First-principles data

Formula	System	Method	Remark	Shortest Ir-Ta distance from the solute [Å]	Shortest Ir-Cu distance from the solute [Å]	Bader charge of the Ir solute [e]	Voronoi volume of the Ir solute [Å³]
Ir at the coincidence interface of Cu(111) with bcc Ta(110)	most stable site, one solute atom per 0.78 nm², matched at 14:10 surface cells, rotated by 10.2°, Ta strained by 3.1% and -2.7%	r²SCAN	an idealized interface, with no sites tried inside the Ta	2.55	2.55	-1.13	13.6